Calculated properties

C14 HfCr2, (10-10) surface plane, 4.3 Å thin film by r²SCAN+rVV10 => electron work function 3.65 eV
MgCdGa4O8 [F-43m, cubic], neutral cadmium on the gallium site, 28 atoms per supercell, pure elements as reference by PBE => formation energy E_f 3.90 eV
Ni3Cu [I4/mmm], (100) surface, 7.1 Å film by PBE => net magnetization 0.44 μB per atom
TiMoTe4 [P-6m2, hexagonal], arsenic on the tellurium site (next to 3 Ti), 1/16 substitution by rev-vdW-DF2 => substitutional energy 0.80 eV
Zn4SnSiO8 [I-4], Li substituting for Zn, 1 in 8 by PBEsol => net spin magnetization integrated over the cell 1 μB, largest single-site spin moment (m_max) 0.090 μB
GaTaTe4 [P2/m, monoclinic], two-dimensional (2D) nanosheet, 1 ML by PBE+D3(BJ) => ⟨d_NN⟩ 2.795 Å, thickness excluding van der Waals radii 3.507 Å, cell length a 3.418 Å, b lattice parameter 7.293 Å
Y2BiO2 [I4/mmm, tetragonal] by rev-vdW-DF2 => N(E) within ~0.2 eV of E_F 0.127 states/eV per atom
FeB-type MnB, (001) surface plane, 8.2 Å thin film by PBE => N(E) within ~0.2 eV of E_F 0.655 states/eV per atom, degree of spin polarisation around E_F 30.00 %, largest single-site spin moment (m_max) 2.405 μB